Simulation summary

PET-OMAD-S (machine-learned potential) gives the (11-20) surface of InBi (space group P63/mmc) (8.7 Å film) a surface energy of 0.18 J m⁻². DFT-PBE gives the (11-20) surface of Pb2SeTe (space group R-3m) (4.4 Å film) (remark: doubtful: it includes the strain energy of another functional's geometry) a surface energy of 0.17 J m⁻².